| Crystal | Case | Method | Remark | Binding energy of 2 F relative to free atoms (positive = bound), with the Fermi level at midgap of amorphous La$_2$O$_3$ [eV] |
|---|---|---|---|---|
| O vacancy with 2 added F atoms near the amorphous La$_2$O$_3$/amorphous HfO$_2$ interface | depth in a-HfO$_2$ = 0.5 Å, relative to interface 1 | DFT (r2SCAN) | one site in one model; a lower structure may be missing; includes a wider rearrangement of the stack; not checked against measurements | 11.67 |